Pb6LaO7Cl in C2/m was studied in r²SCAN+rVV10, where its conduction-band effective mass at 12° from the normal to the (001) plane equals 1.5 m₀ and its electron mass transverse to that direction equals 0.52 m₀.
Within r²SCAN+rVV10, Ra2BiAt in R-3m is found to have an electron eff. mass (ab plane) of 0.14 m₀ and an electron m* (∥ c) of 0.20 m₀.
ZnAuO2 in P-1 was studied in r2SCAN, where its conduction-band effective mass at 3° from the normal to the (001) plane equals 0.25 m₀, its electron effective mass at 3° from [1−10] equals 0.43 m₀ and its electron effective mass at 20° from [110] equals 1.9 m₀.
pseudolyonsite (Cu3V2O8) was studied in r2SCAN, where its effective electron mass at 11° to the c direction equals 9.9 m₀, its effective mass of electrons along the crystallographic b axis equals 11 m₀ and its effective electron mass at 11° to the a* axis equals 44 m₀.